r²SCAN predicts that bulk SiGe (F-43m) in which 3.12% of the germanium sites are occupied by zinc (impurity density 7.3×10²⁰ cm⁻³) (ordered alloy at its undoped r2SCAN lattice constants, regularly spaced neutral dopants with local -43m symmetry) (remark: not checked against measurements) has a mean radius R_1 of the first coordination shell of Zn of 2.364 angstrom, a distance of Zn from the ideal lattice position of 0.00 angstrom and a mean nearest-neighbour distance at the substitution site in the pristine host of 2.402 angstrom.